Simulation summary

crystal & system & method & remark & activation barrier from the adsorbed reactant [eV] & energy of the transition state relative to the gas-phase reactant [eV] \\
\hline
the reaction Ru(acac)2(CO)2* → Ru(CH3C(O)CHC(CH2)O)(acac)(CO)2* + H* on Ru(0001) precovered with 15.7 Si per nm² & 1.59 nm² cell, acac: acetylacetonate & rev-vdW-DF2 & this method missed its lab check on clean surfaces' barriers; the search may have missed a lower arrangement of the layer; the barrier may be too low, as DFT didn't follow the whole path & 0.61 & -0.25 \\
elementary step CH3CHCH2* + * → CH2CHCH2* + H* on Mo(110) & - & RPBE//rev-vdW-DF2 & - & 0.44 & -0.28 \\